Simulation summary

DD-RSH-CAM run on CsBe₂ScAl₆V₂O₁₈ (space group R-3m, No. 166) finished: computed fundamental gap at the DD-RSH-CAM level = 6.75 eV
HSE run on Sr₇CuIr₁₆O₄₈ (space group P31m, No. 157) finished: computed bandgap energy = 0.65 eV
r²SCAN run on Ag₂CdGeSe₂S₂ (space group Fmm2, No. 42) finished: Eb (hydrogenic donor) = 12.8 meV, donor Bohr radius = 51.6 Å, static permittivity εs in the screened Coulomb potential of a point charge = 10.9
r²SCAN run on Zn2BPN4 (space group I-4) finished: cell volume per atom = 8.9 Å³/atom
BEEF-vdW, on RPBE's structures run on RhIr₂S₄ (space group C2/m, No. 12), (100) surface plane, slab: large finished: BEEF-vdW-computed energy of adsorption for OH = 0.46 eV, BEEF-vdW-computed energy of adsorption for OOH = 3.63 eV, ΔΔE_ads(OH − OOH) calculated with BEEF-vdW = -3.17 eV
r²SCAN run on Ti₂AlB₂ (space group Cmmm, No. 65) finished: cell volume per atom = 11.3 Å³/atom
HSEsol run on Zn₂Al₂Te₅ (space group P2₁, No. 4) finished: cell volume per atom = 29.5 Å³/atom
r²SCAN run on Ca3RuO6 (space group R-3) finished: shear modulus of elasticity = 45 GPa, Young's modulus = 118 GPa
r2SCAN+rVV10 run on Cs₂InBTe₅ (space group Pc, No. 7) finished: ρ_calc = 4.70 g/cm3, decomposition energy (negative if stable) = 88 meV atom⁻¹, E_coh per atom = 3.15 eV per atom
r²SCAN run on Mg2Ga2Al4O11 (space group C2/m), (51-2) surface finished: E_surf = 0.96 J m-2
HSE run on Li₂CaMg₂GeTe₂ (space group R-3m, No. 166) finished: computed bandgap energy = 1.23 eV
r2SCAN+rVV10 run on CrSn₂O₄(PO₄)₂ (space group P-1, No. 2) finished: shear modulus of elasticity = 33 GPa, Young's modulus = 81 GPa
r²SCAN run on Ca3InTe4 (space group P4/nmm) finished: shear modulus of elasticity = 24 GPa, Young's modulus = 61 GPa
r2SCAN, with faces that a learned potential relaxed and DFT didn't run on RePt₂ (space group P-3m1, No. 164), face: (0 0 1) finished: 5 nm particle formation energy from slabs optimized with a machine learning potential rather than DFT = 0.243 eV per atom
r²SCAN run on TiWC₂ (space group P-6m2, No. 187) finished: ρ_calc = 10.41 g/cm3, E_coh per atom = 7.39 eV per atom, DOS at the Fermi level = 0.189 per eV per atom
r²SCAN run on Zr₂₆Ni₂₇Sn₂₇ (space group F-43m, No. 216) (remark: the magnetic order is undecided) finished: net magnetization = 0.00 Bohr magnetons per atom